Calculated properties

Ga$_{5}$P$_{3}$As$_{2}$ (Imm2) by GGA-PBEsol -> lowest q = 0 optical phonon frequency ν$_{opt}$ (minus sign if imaginary) 68.61 cm-1
Ba2PtAl2 (R-3m) by GGA-PBEsol -> lowest q = 0 optical phonon frequency ν$_{opt}$ (minus sign if imaginary) 40.75 cm-1